| Compound | System | Functional | Remark | BE(Hf 4f7/2) relative to E_vac of the surface prior to adsorption (single-line experimental calibration) [eV] |
|---|---|---|---|---|
| bare (001) surface of monoclinic HfO2 | surface Hf atom (bonded to 5 O, and to S of the adsorbate; 0.8 Å below the adsorbate-free surface's top heavy atom) beside intact adsorbed H2S, coverage 0.95 × 10¹⁴ cm⁻² | r²SCAN ΔSCF on r²SCAN+rVV10 geometries | its lab check passed, but had no case like this; the surface is metastable, as it has a lower form; its calibration, in a metal, may not carry over; at best metastable, as a reacted form is lower; less sure for a transition metal in a compound | 22.10 |